DFT results

Calculations on the [GeCl4] species in an aqueous medium (tetrahedral coordination, spin singlet) with ωB97M-V/SMD//B3LYP-D4 with no outer waters yield a WBO(Ge–Cl) of 0.90.